DFT results

compound & case & theory & remark & result \\
\hline
Ga vacancy near the pseudomorphic In$_{0.5}$Ga$_{0.5}$As/InP(001) interface & interface 1, 2.3 Å into In$_{0.5}$Ga$_{0.5}$As, 4×As coordination & HSE06 & one site in one model; this method missed its lab check & Fermi contact coupling of 75As at the atom carrying the most spin, charge state -2 286.5 MHz \\
As-site vacancy near the interface of Al$_2$O$_3$ atop As-terminated GaAs(001) & 3.6 Å into the GaAs from interface 1, the upper As-terminated (001) face of GaAs against Al2O3, at a site bonded to 4 Ga & HSE06 & one site in one model; the defect moves or rebonds away from this site; this method missed its lab check & Fermi contact coupling of 75As at the atom carrying the most spin, charge state -2 13.1 MHz \\
regular As-As bond with an added H atom near the Al$_2$O$_3$/As-terminated In$_{0.5}$Ga$_{0.5}$As(001) interface & 1.2 Å from interface 2 on the In$_{0.5}$Ga$_{0.5}$As side, bottom As-terminated In$_{0.5}$Ga$_{0.5}$As(001) surface in contact with Al$_2$O$_3$ & HSE06 & one site in one model; this method missed its lab check & Fermi contact coupling of 75As at the atom carrying the most spin, charge state 0 113.8 MHz \\